We ran PBE0 on Sc on Hf's site next to W on Hf's site in HfZrO4 (space group Pc) (an ordered alloy) (remark: some electrons of Sc_Hf–W_Hf(-4) may be the host's own) and found that its metastable transition level above valence band (-3/-4) is 5.50 eV.

We ran r2SCAN on the complex formed by a C dopant on an O site and a Nb dopant on a Hf site in monoclinic HfO2 (remark: C_O–Nb_Hf(+5) may not be converged) and found that its metastable transition level above valence band (+6/+5) is 0.42 eV.

We ran HSE06 on C on O's site next to interstitial H in monoclinic ZrO2 (space group P21/c) and found that its metastable transition level above valence band (+1/0) is 3.33 eV, its metastable transition level below conduction band (+1/0) is 1.87 eV, its metastable transition level above valence band (0/-1) is 2.49 eV, its metastable transition level below conduction band (0/-1) is 2.71 eV, its metastable transition level above valence band (-2/-3) is 2.98 eV and its metastable transition level below conduction band (-2/-3) is 2.23 eV.

We ran r2SCAN on the complex formed by an As dopant on a Si site and a H interstitial in α-quartz SiO2 (space group No. 154) (remark: As_Si–H_i(+2) is lower with its parts further apart) and found that its metastable transition level above valence band (+2/+1) is 1.25 eV.